cubic NaTaO<sub>3</sub>, (001) plane strained biaxially by +3%, remaining dimensions unchanged | SevenNet-0 (machine-learned potential) | lowest optical-branch frequency at the BZ center (negative for an imaginary mode): -208.2 1/cm
InBAsSb in R3m | PET-MAD-S 1.6 (machine-learned potential) | Hill shear modulus: 41.71 GPa | Hill-averaged Young's modulus: 103.4 GPa | elastic constant C<sub>11</sub>: 116.7 GPa | elastic constant C<sub>12</sub>: 31.75 GPa | elastic constant C<sub>13</sub>: 35.13 GPa | elastic constant C<sub>33</sub>: 167.2 GPa
Ba2PbWO6 in I4/m, on the lattice of Ba2CaWO6 | PBE | m<sub>e</sub>*: 0.61 mₑ
CdSnO2 in P4mm, at 1 GPa | rev-vdW-DF2 (remark: without LO-TO splitting) | highest optical phonon frequency at Γ: 467 1/cm